r2SCAN meta-GGA gives the (010) surface of Ge3SSeTe in Cm (4.0 Å film) an electron affinity (EA) of 4.13 eV.
r2SCAN meta-GGA gives B substituting for C in Nb2InC MAX phase in P63/mmc (1 in 8) a substitutional energy of 0.17 eV.
r2SCAN meta-GGA gives a Sc-for-Zr substitution (Sc_Zr) in BeZrB in #187 (1/8 substitution) an a of 3.411 Å, a c of 3.505 Å, a doped-site bond distance d_avg, averaged over the 12 nearest neighbours of 2.651 Å and a relative change in mean atomic volume of 0.164 %.
DFT-LDA gives a neutral Cu vacancy in CuGaS2 in Pmn21 (32-atom cell) a DOS near EF (about ±0.4 eV) of 0.122 states/eV per atom.
mBJ predicts that neutral H at an interstitial site (H_i) in Rb2PbCl6 in #225 (36-atom supercell) has a net magnetic moment of the simulation cell (spin only) of 1 Bohr magnetons and a highest spin moment of any atom of 0.433 Bohr magnetons.
r2SCAN meta-GGA predicts that an In-for-Si substitution (In_Si) (site 5 of 7) in ordered Sn0.125Si0.875C in #8 (1/14 substitution) (remark: doubtful) has a net magnetic moment of the simulation cell (spin only) of 0.123 Bohr magnetons and a highest spin moment of any atom of 0.031 Bohr magnetons.
DFT (PBE) gives a thin (11-20)-oriented layer of CrNbC2 (thickness t ≈ 7 Å (ordered-cell indices), Zr substitution at the outermost Cr sites) (remark: doubtful) a DOS near EF (about ±0.2 eV) of 0.566 states/eV per atom.
DFT (PBEsol) predicts that a Pt2Mo-type VNi2(010) slab in #71 (5.3 Å thick) has an average nearest-neighbor distance ⟨dNN⟩ of 2.459 Å, a distance between the top and bottom atomic planes of the slab of 3.488 Å and a min. internuclear distance of 2.440 Å.
r2SCAN meta-GGA gives Fe2P-type Pt2Ge in P-62m a DOS near EF (about ±0.2 eV) of 0.227 states/eV per atom.
DFT (PBEsol) gives Zn substituting for Ga in a sheet of GaSe (1 in 18) (remark: doubtful) a work function Φ of 5.45 eV.
r²SCAN+D3(BJ) predicts that a 2D sheet of ordered Mo0.25W0.75S2 in #160 (2 monolayers) has a cleavage energy of 0.47 J m⁻².
HSE06@PBE predicts that ordered Ga0.5Al0.5Sb in #115 has a theoretical bandgap energy of 1.04 eV.